DFT results

PbZrHf2Ba4O12 (space group I4/mmm) / SevenNet-l3i5+D3(BJ) (machine-learned potential) / bulk modulus B 150 GPa
CdPtHf4 (space group C2/m) / PET-MAD-S 1.6 (machine-learned potential) / bulk modulus B 120 GPa
SnGeSi4 (space group Imm2) / SevenNet-l3i5 (machine-learned potential) / bulk modulus B 66 GPa
VTaFe2O8 (space group Amm2) / PET-OMat-S (machine-learned potential) / bulk modulus B 80 GPa
InCuSSe (space group R3m) / PBE / bulk modulus B 52 GPa
Si4Ge3C (space group P-43m) / PET-MAD-S 1.6 (machine-learned potential) / bulk modulus B 102 GPa
AuAgK4SbAs (space group Cm) / PBEsol / bulk modulus B 21 GPa
CsBa3 (space group Fm-3m) / PBEsol / bulk modulus B 6 GPa
Sn8AuPt (space group C222) / SevenNet-0 (machine-learned potential) / bulk modulus B 54 GPa
SnMoO5 (space group Pmc21) / PBEsol / bulk modulus B 20 GPa
PtZrSi2 (space group Pmn2_1) / PBE / bulk modulus B 159 GPa
Ga2InB2P5 (space group I-4m2) / MACE-MPA-0 (machine-learned potential) / bulk modulus B 87 GPa
InSc2Y2N5 (space group C2/m) / PET-OMat-S+D3(BJ) (machine-learned potential) / bulk modulus B 173 GPa
monteponite (cadmium oxide) / PBE / bulk modulus B 126 GPa [experimental value: bulk modulus 140 GPa]
Ni3Co3Fe2 (space group Pmmm) / PET-OMat-S (machine-learned potential) / bulk modulus B 181 GPa
Ga6As2SbP3 (space group Cm) / MACE-MPA-0+D3(BJ) (machine-learned potential) / bulk modulus B 76 GPa